Formula, System, Functional, Remark, Interatomic distance of the newly created Si-O bond in the reaction product [Å]
amorphous SiO₂ surface with an OH density of 4.1 nm⁻², "reaction O-H* + O-SiPh(OMe)2* → (O)2SiPh(OMe)* + MeOH (later ligand exchange; following O-H* + SiPh(OMe)3 → O-SiPh(OMe)2* + MeOH; the grafted Si is bonded to one O of the surface), surface cell area 1.45 nm²", r²SCAN+rVV10, may be largely strain; one patch of a glass that a learned potential made, 1.66